Formula & Method & Remark & Result \\
\hline
tetragonal TaNi2(001) deposited on rhombohedral BaNiF6(10-10) & r2SCAN+rVV10 with HSE06 band edges & this method failed a lab check: a barrier's change between two metals on one substrate & electron barrier 0.456 eV; hole barrier 3.53 eV \\
cubic Au(111) deposited on rhombohedral InSe(0001) & r2SCAN+rVV10 with HSE06 band edges & this method failed a lab check: a barrier's change between two metals on one substrate & electron barrier -0.0262 eV; hole barrier 1.15 eV \\
tetragonal Hf3Te2(001) deposited on monoclinic NdNbO4(110) & r2SCAN+rVV10 with HSE06 band edges & this method failed a lab check: a barrier's change between two metals on one substrate; 4f levels left out & electron barrier 3.35 eV; hole barrier 1.84 eV \\
ML phosphorene/HfSiS interface & r2SCAN+rVV10 with HSE06 band edges & this method failed a lab check: a barrier's change between two contacts, against spectra & electron barrier 0.788 eV; hole barrier 0.730 eV \\
tetragonal MnPt(001) deposited on tetragonal Cu2ZnGeSe4(001) & r2SCAN+rVV10 with HSE06 band edges & this method failed a lab check: a barrier's change between two metals on one substrate & electron barrier 0.471 eV; hole barrier 0.325 eV \\
I41/amd Sn(100) on Pnma Zr3N4(100) & r2SCAN+rVV10 with HSE06 band edges & this method failed a lab check: a barrier's change between two metals on one substrate & electron barrier 0.241 eV; hole barrier 1.71 eV \\
YSi on ZnS(001) & r2SCAN with HSE06 band edges & this method failed a lab check: a barrier's change between two contacts on one III–V crystal; this method failed a lab check: a barrier's change between two nitrides or other such compounds on Si or Ge & electron barrier 1.08 eV; hole barrier 2.28 eV \\
amorphous LaTaO4 on 4H-SiC & r2SCAN with hybrid band edges & a learned potential made the glass; this method failed a lab check: barrier for electrons & electron barrier 0.462 eV \\